Computed values

Compound, Case, Functional, Remark, Average Bader charge of Be [e]
"tetragonal (P42/nmc) phase of ZrO2 doped with Be on 3.12% of cation sites, with 1.56% of the O sites vacant for charge compensation", "ε_xx = ε_yy = +2% referred to the polar phase's (111) plane, this phase's own lowest-energy orientation, one SQS realization, Zr31BeO63", r2SCAN+rVV10, "the tetragonal cell is distorted, and is tetragonal only on average", 1.76